[harmonic transition-state theory on optB88-vdW//rev-vdW-DF2] the reaction SiH2F* → SiH2* + F* on Ni/Si-terminated NiSi(010) (axes b < a < c) (remark: the same calculation in rev-vdW-DF2 missed its lab check on barriers; a bond is so stretched that an adsorbate may be little more than its pieces): log10 of the forward rate constant in s⁻¹ (200 °C) = 9.7, log10 of the forward rate constant in s⁻¹ (300 °C) = 10.2, log10 of the forward rate constant in s⁻¹ (400 °C) = 10.6